{"compound": "AlMe2Cl adsorbed on α-cristobalite SiO2(101) with 4.9 OCH3 per nm²", "system": "coverage 0.61 per nm², intact", "method": "r²SCAN+rVV10", "remark": "not checked against measurements; distant slab atoms move, so it may depend on the cell's size; counts from the monomer, though the vapour can be largely dimers; at best metastable, as a reacted form is lower in r2SCAN+rVV10", "adsorption energy (negative if bound) [eV]": -1.24}
{"compound": "gas-phase dissociation PH2(OiPr) → PH2 + OiPr", "method": "r²SCAN-D4//ωB97X-D3(BJ)", "remark": "not checked against measurements", "bond dissociation energy at 0 K [eV]": 3.11}
{"compound": "N on O's site in amorphous In-Ga oxide (In:Ga = 1:2)", "system": "at an O site originally bonded to Ga at 1.83 Å, In at 2.06 Å, In at 2.15 Å", "method": "HISS", "remark": "a learned potential made the glass; not checked against measurements, and a related check on crystals missed; a single hole may be bound too weakly; one site in one model", "effective correlation energy U [eV]": -0.80}
{"compound": "hexagonal MoP", "space_group": "P-6m2, hexagonal", "system": "unsupported 0.84-nm-thick nanosheet with (10-10) faces, made, asymmetric slab of 6 atomic layers, ordered F adlayer (9.7 atoms/nm²) on the P-terminated top surface", "method": "r2SCAN", "density of states at the Fermi level (per atom of the conductor) [states/(eV atom)]": 0.665}
{"compound": "(110) surface of molybdenum with a 2×1 superstructure of oxygen in threefold hollows at half-monolayer coverage", "system": "C atom (bonded to H, C and N; one of 2 alike) of intact adsorbed 1,3-dimethylimidazol-2-ylidene, surface concentration Γ = 0.89 nm⁻²", "method": "r²SCAN ΔSCF on r²SCAN+rVV10 geometries", "remark": "its lab check passed, but had no case like this", "core-level C 1s binding energy (from the Fermi level, calibrated to one measured line) [eV]": 285.82}
{"compound": "4H-SiC", "space_group": "P6_3mc, hexagonal", "system": "iron in an interstitial position (Fe_{i}), 4H phase, 1 × 10^20 cm^-3 of defects with charge +2, ignoring phonon scattering by free carriers", "method": "r²SCAN + T-matrix and Boltzmann transport", "remark": "this method missed its lab check on dopants that give free carriers; the defect's scattering is probably a little low", "lattice thermal conductivity at 300 K (perpendicular to c) [W/(m K)]": 227, "lattice thermal conductivity at 300 K (along c) [W/(m K)]": 198}
{"compound": "hydroxyl-covered monoclinic HfO2(-111) with OH densities of 2.3 nm⁻² (terminal) and 2.3 nm⁻² (bridging)", "system": "C atom (bonded to H, O and C, and to O of the surface) of intact adsorbed MeCHO, surface concentration Γ = 0.76 nm⁻²", "method": "r²SCAN+rVV10", "remark": "a bond of the surface opens", "bond length C-H [Å]": 1.10, "bond length C-O [Å]": 1.37, "bond length C-C [Å]": 1.51, "bond length C-O (to the surface) [Å]": 1.47, "height above the adsorbate-free surface's top heavy atom [Å]": 0.4}
{"compound": "polar orthorhombic (Pca21) HfO2 with Nb on 6.25% of the cation sites and N on 3.12% of the anion sites", "system": "zero stress, single Hf30Nb2O62N2 SQS, single domain, axis 1 ∥ long axis, axis 3 ∥ P (fluorite reference)", "method": "r2SCAN", "remark": "not checked against measurements", "piezoelectric constant d33 [pm/V]": -1.2, "piezoelectric constant d31 [pm/V]": -5.0, "piezoelectric constant d32 [pm/V]": -2.1, "piezoelectric constant d15 [pm/V]": -4.4, "piezoelectric constant d24 [pm/V]": 7.5, "piezoelectric constant d33,f of a clamped film (along c) [pm/V]": -3.15}